First-principles data

1. CuAuSeS₃ (P2₁/m): DFT-r2SCAN electron m* at 5° relative to the c axis 0.41 m_0, electron effective mass at 5° from the normal to the bc plane 1.1 m_0, electron effective mass along the b axis 2.5 m_0
2. Rb2Pa(PO4)2 (P-3): DFT-r2SCAN in-plane (ab) electron effective mass 5.6 m_0
3. Ca₃Te₂S (P3̄m1): r2SCAN+rVV10 in-plane (ab) electron effective mass 0.38 m_0, me* along c 0.41 m_0
4. Cs₂CaMnBr₆ (P3̄m1): r2SCAN+U+rVV10 in-plane (ab) electron effective mass 8.3 m_0, me* along c 42 m_0